DFT results

| compound | system | theory | remark | result |
|---|---|---|---|---|
| reaction Ru(dmbd)(CO)3* + O* → Ru(CO)3* + CH3C(CH2)C(CH2)(CH3)O* on Ru(10-11) | dmbd: 2,3-dimethylbutadiene | rev-vdW-DF2 | this method puts whole depositions too far uphill; a ligand is bound by another atom than usual | ΔE of reaction with adsorbates at infinite separation 0.79 eV |
| reaction CH₃CN* + O* → CH₂CN* + OH* on the Co(0001) surface | - | RPBE//rev-vdW-DF2 | not checked against measurements | ΔE of reaction with adsorbates at infinite separation 0.81 eV |
| amorphous Si3N4 with 4.3 NH2 and 4.3 NH per nm² | reaction Ru(tmm)(CO)3 → Ru(tmm)(CO)2* + CO (Ru(tmm)(CO)3 = tricarbonyl(trimethylenemethane)ruthenium) at a full inhibitor layer of hexafluoroacetylacetone (enol) (bound by Hhfac + NH2* → C5HO2F6* + NH3; 1.7 per nm²), less one molecule per cell,, 1.16 nm² cell | optB88-vdW//r2SCAN+rVV10 | not checked against measurements; its edge-sharing tetrahedra may be unusually reactive; one patch of a glass that a learned potential made; the slab has a lower form | final-state energy with products adsorbed, relative to reactants at infinite separation 0.30 eV; reaction energy including product desorption, relative to the separated reactants 0.60 eV |
| Al(CH₃)₂ClI* → Al(CH₃)₂I* + Cl* on the Al-terminated Al₃Ta(110) surface | - | RPBE//rev-vdW-DF2 | this method puts whole depositions too far uphill | ΔE of reaction with adsorbates at infinite separation 0.02 eV |
| otherwise clean silicon(001)-2×1, strained by +1.5% in-plane | reaction SiH2Cl* → SiH2* + Cl* (decomposition of an adsorbed fragment; the group's Cl moves to a surface Si atom that is three or more bonds from its site, and its Si atom bonds to a surface Si atom that is two bonds from its site) at the two atoms of one dimer (Si-SiH2Cl and Si-Cl), surface supercell of 2.44 nm² | RPBE//r2SCAN+rVV10 | not checked against measurements; a bare dimer is flat rather than buckled in some state; on this stretched face a flat dimer may be lower | energy of reaction to the product, lowest-energy site found -0.70 eV |
| amorphous HfO2 with 6.7 OH per nm² | reaction O-H* + Hf(OtBu)4 → O-Hf(OtBu)3* + tBuOH (Hf(OtBu)4 = tetrakis(tert-butoxo)hafnium) at a full inhibitor layer of butanethiol (bound by BuSH + OH* → C4H9S* + H2O; 3.3 per nm²), less one molecule per cell,, 1.19 nm² cell | ωB97M-V//r2SCAN+rVV10 | not checked against measurements; one patch of a glass that a learned potential made; the separated products may be too high | reaction energy including product desorption, relative to the separated reactants -0.93 eV |
| the reaction Mo(NH3)F5* → Mo(NH3)F4* + F* on Mo/N-terminated β-Mo2N(001) | - | optB88-vdW//rev-vdW-DF2 | this method puts whole depositions too far uphill | ΔE of reaction with adsorbates at infinite separation -1.76 eV |
| NH* + * → H* + N* on Al/Ni-terminated NiAl(110), with * a surface site | - | r2SCAN+rVV10//rev-vdW-DF2 | not checked against measurements | ΔE of reaction with adsorbates at infinite separation 0.34 eV |
| reaction Ta(N(CH3)2)5* + H* → Ta(N(CH3)2)4* + HN(CH3)2* on Si-terminated TaSi2(10-12) | - | RPBE//rev-vdW-DF2 | this method puts whole depositions too far uphill | ΔE of reaction with adsorbates at infinite separation -0.94 eV |
| the reaction HN(CH3)2* → N(CH3)2* + H* on Mo(110) | - | rev-vdW-DF2 | not checked against measurements | ΔE of reaction with adsorbates at infinite separation -0.75 eV |
| formation of Rh(CH₃C(O)CHC(CH₂)O)(acac)2* + H* from Rh(acac)3* on Rh(111) | acac: acetylacetonate | r2SCAN+rVV10//rev-vdW-DF2 | this method puts whole depositions too far uphill; the slab's lower magnetic state isn't used | ΔE of reaction with adsorbates at infinite separation -1.55 eV |
| SiF* + * → F* + Si* on Ir(211), with * a surface site | - | rev-vdW-DF2 | not checked against measurements | ΔE of reaction with adsorbates at infinite separation 1.22 eV |